DFT results

With r2SCAN+rVV10, we obtain for the (1 0 0) Ca(NH3)2(BH4)2 surface [Pbcn, no. 60] (terminated by 2 H (out of 3 H) over H, HB (out of NH2B), NH (out of NH2B), H, H (out of 3 H) and Ca, from the bulk band edges) an IP of 7.27 eV.

Calculations on a random mixed crystal of HfN1−xCx (x = 0.767) [Fm-3m, no. 225] with r²SCAN yield an average hafnium–nitrogen nearest-neighbour (NN) separation of 2.32 angstrom and an average hafnium–carbon nearest-neighbour (NN) separation of 2.30 angstrom.

Calculations on indium dissolved at low concentration in HfTe3 [P2_1/m, no. 11] with r2SCAN+rVV10 (remark: it replaces Hf; with a chemical potential of -2.89 eV for the replaced atom) yield a heat of solution ΔH_sol from the pure element of 0.18 eV.

With r²SCAN, we obtain for the (201) surface of Ag2CuF4 [Cmmm] (ending in F over Ag2CuF2, from the bulk band edges) an IP of 5.85 eV.

With r²SCAN, we obtain for a self-trapped hole in BaAgSF [P4/nmm] (remark: no self-trapped carrier was found) a self-trapping energy of 0.00 eV.

With HSE, we obtain for the (10-10) Ag3Co(CN)6 surface [P-31m, no. 162] (terminated by half a layer of Ag over 2 N, from the bulk band edges) a CBM depth below vacuum of 2.53 eV.

Calculations on the Cl–S complex (Cl_i–S_Si) in diamond cubic Si [Fd-3m, no. 227] with HSE yield an E_bind (positive means attraction) for S_Si^{0} + Cl_i^{+} ⇌ (S_Si–Cl_i)^{+} of 2.01 eV and an E_bind (positive means attraction) for S_Si^{0} + Cl_i^{0} ⇌ (S_Si–Cl_i)^{0} of 2.10 eV.

Calculations on a Cs-on-Ac antisite defect in Cs2Ac2ZrSe6 [C2/m, no. 12] with r2SCAN+rVV10 with HSE06 band edges (remark: further charges may be stable) yield a (2+/0) thermodynamic transition level above the valence band edge of 0.47 eV, a (2+/0) thermodynamic transition level below the conduction band edge of 2.21 eV, a (0/2−) thermodynamic transition level above the valence band edge of 1.03 eV and a (0/2−) thermodynamic transition level below the conduction band edge of 1.65 eV.

With r²SCAN, we obtain for B on C's site next to P on Si's site in 4H-SiC [P63mc] a (+/0) thermodynamic transition level above the valence band edge of -0.10 eV.

With r2SCAN+rVV10 with HSE06 band edges, we obtain for Ag2In2TeSe3 [C2] a p-type pinning level above the valence band edge of 0.14 eV and an n-type pinning energy below the conduction band minimum of -0.07 eV.

With r²SCAN, we obtain for the (11-20) KIrF6 surface [R-3, no. 148] (terminated by F over F, F and KIr) a change in distance of the outermost F atoms from the slab midplane on relaxation of 0.10 angstrom.

Calculations on the (010) surface of alpha-FeP4 [P21/c] (ending in half a plane of Fe over 2 P, 2 P and Fe) with r²SCAN yield an E − E_VBM of occupied surface states of 0.12 eV, an offset of the empty surface band minimum below the bulk CBM of 0.84 eV and a tensile surface stress τ averaged over in-plane directions of 1.1 N/m.